Computed values

[PBEsol] V2Pt3 (I4/mmm), (110) surface, 3.8 Å film: vacuum work function = 5.0 eV
[HISS] tetragonal Ga4Rh5Ti(110) (No. 123), 8.3-Å-thick slab: vacuum work function = 4.8 eV
[HISS] rhombohedral AlGa2Ni4Y(11-20) (No. 166), 4.0-Å-thick slab: vacuum work function = 4.3 eV
[HSE06+D3(BJ)] monoclinic NbHf2Te6 (No. 12), nanosheet, 2-layer stack: vacuum work function = 4.8 eV
[LDA] monoclinic LaCaO4(010) (No. 8), 8.0-Å-thick slab: vacuum work function = 4.8 eV
[HSE06] InPd7, (100)-oriented film, roughly 8 Å in thickness, outermost In sites occupied by Al: vacuum work function = 5.0 eV
[r2SCAN] orthorhombic NbHf3VC5(010) (No. 44), 6.7-Å-thick slab: vacuum work function = 3.7 eV
[MS0] cubic RhCa2(111) (No. 225), 7.9-Å-thick slab: vacuum work function = 2.5 eV
[AM05] SrRhZn (P4/nmm), (100) surface, 9.0 Å film: vacuum work function = 2.2 eV
[BEEF-vdW] CoNi (P-6m2), (11-20) surface, 6.1 Å film: vacuum work function = 4.6 eV
[HSE06] rhombohedral AgAuMgSr(11-20) (No. 160), 14.0-Å-thick slab: vacuum work function = 3.4 eV
[PBEsol] V4NiGa (Cmmm), (010) surface, 12.4 Å film: vacuum work function = 5.3 eV
[MVS] Co2Se3, (0001)-oriented film, approximately 10 Å thick (remark: doubtful: the cells may differ in a second way, such as a distortion that only some of them made, so their differences needn't come from the stated change): vacuum work function = 4.8 eV
[r2SCAN-L] tetragonal InZr2Mg(100) (No. 139), 10.9-Å-thick slab: vacuum work function = 3.8 eV
[PBEsol] monoclinic NiTa2Si2(001) (No. 12), 8.0-Å-thick slab: vacuum work function = 4.2 eV
[PBEsol] cubic SnInAu(110) (No. 216), 11.7-Å-thick slab: vacuum work function = 4.4 eV
[r2SCAN] orthorhombic CuIrZr(100) (No. 63), 4.2-Å-thick slab: vacuum work function = 4.6 eV
[r2SCAN] monoclinic NiLaO3(010) (No. 15), 5.4-Å-thick slab: vacuum work function = 5.7 eV
[SCAN+rVV10] rhombohedral Ag3Au2(10-11) (No. 166), 9.9-Å-thick slab: vacuum work function = 4.7 eV
[LDA] Al2IrTi, (100)-oriented film, roughly 8 Å in thickness, outermost Al sites occupied by Pt: vacuum work function = 5.0 eV
[optB86b-vdW] cubic RhMoTaTi(110) (No. 216), 11.1-Å-thick slab: vacuum work function = 4.7 eV
[r2SCAN] trigonal Mn6CN2(11-20) (No. 162), 7.1-Å-thick slab (remark: doubtful): vacuum work function = 3.5 eV
[r2SCAN+SOC] tetragonal ZrPdSb2(100) (No. 129), 6.3-Å-thick slab: vacuum work function = 4.5 eV
[rev-vdW-DF2] orthorhombic InCu2Pt3(010) (No. 65), 18.1-Å-thick slab: vacuum work function = 5.0 eV